Ti₃RePd₁₀Cu₂ in Pmmm, No. 47 | r2SCAN (remark: doubtful: it includes the strain energy of another functional's geometry) | mixing enthalpy with respect to I4/mmm Ti₂Pd₅Cu and I4/mmm Re₂Pd₅Cu -2.482 meV/atom